We ran PBEsol+DMFT on CoIrPd<sub>2</sub>Sc<sub>4</sub> [R-3m, No. 166] and found that its long-time d-shell moment in the paramagnet (maximum over sites) is 0.218 μ_B, its instantaneous d-shell moment (maximum over sites) is 1.432 μ_B and its mass enhancement m*/m is 1.110. When As<sub>2</sub>Co<sub>2</sub>La [I4/mmm, No. 139] is calculated with HSE, the calculated E<sub>gap</sub> is 0.00 eV. As measured, CoFe (Pm-3m) has a saturation moment per atom of 2.42 μB (ordered alloy). When B2 CoFe is calculated with DFT-LDA, the total magnetic moment per atom is 2.18 μB per atom. We ran r²SCAN-L on Ba<sub>2</sub>GeMg<sub>6</sub>Si<sub>2</sub> [Cm, No. 8] and found that its density of states N(E) averaged over approximately E<sub>F</sub> ± 0.4 eV is 0.374 states/eV per atom.